DFT results

Within PBE+D3(BJ), an ultrathin sheet of NbS₂ (niobium(IV) sulfide) in P6₃/mmc (2 layers thick) is found to have an electronic density of states near the Fermi level (within about 0.2 eV) of 0.830 states/eV per atom.

Within GGA-PBE, Cu3Au-type MnPt₃ is found to have an electronic density of states near the Fermi level (within about 0.2 eV) of 0.783 states/eV per atom, a spin polarization ratio near the Fermi energy of 30.52 % and a highest spin moment of any atom of 3.669 μ_B. Experimentally, it has an ordered moment of 3.72 μB (for Mn, Mn site, incompletely ordered alloy, polarized neutron diffraction).

TaP₄ in P4/mmm was studied in LDA (VWN), where its electronic density of states near the Fermi level (within about 0.2 eV) equals 0.400 states/eV per atom.

rock-salt zirconium(III) nitride(001) (13.8 Å slab) was studied in GGA-PBE, where its electronic density of states near the Fermi level (within about 0.2 eV) equals 0.310 states/eV per atom.

Within rev-vdW-DF2, RuPdZnPb(110) in P4mm (9.1 Å slab) is found to have an electronic density of states near the Fermi level (within about 0.2 eV) of 0.555 states/eV per atom.

Within GGA-PBEsol, ScAgGe(101̄0) in P6̄2m (3.9 Å slab) is found to have an electronic density of states near the Fermi level (within about 0.2 eV) of 1.077 states/eV per atom.

FeCoAs₂(100) in Pmn2₁ (8.5 Å slab) was studied in GGA-PBEsol (remark: doubtful), where its electronic density of states near the Fermi level (within about 0.2 eV) equals 1.087 states/eV per atom.

AgAl(112̄0) in P6̄m2 (7.3 Å slab) was studied in WC (remark: doubtful), where its electronic density of states near the Fermi level (within about 0.2 eV) equals 0.300 states/eV per atom.